{"compound": "gas-phase reaction GaMe2Cl + H2O → GaMeCl(OH) + CH4", "method": "transition-state theory on ωB97M(2)//PBE0-D3(BJ)", "remark": "not checked against measurements; the barrier from the reactants' complex may be much higher", "log10 of the pseudo-first-order rate coefficient (s⁻¹) at 200 °C under 100 Pa of the co-reactant": -4.6, "log10 of the pseudo-first-order rate coefficient (s⁻¹) at 300 °C under 100 Pa of the co-reactant": -3.3, "log10 of the pseudo-first-order rate coefficient (s⁻¹) at 400 °C under 100 Pa of the co-reactant": -2.4}
{"compound": "the gas-phase reaction SiMe3(NMe2) + HF → SiMe3F + HNMe2", "method": "transition-state theory on ωB97M-V//PBE0-D3(BJ)", "remark": "not checked against measurements; the barrier from the reactants' complex may be much higher", "log10 of the pseudo-first-order rate coefficient (s⁻¹) at 200 °C under 100 Pa of the co-reactant": 1.0, "log10 of the pseudo-first-order rate coefficient (s⁻¹) at 300 °C under 100 Pa of the co-reactant": 1.2, "log10 of the pseudo-first-order rate coefficient (s⁻¹) at 400 °C under 100 Pa of the co-reactant": 1.3}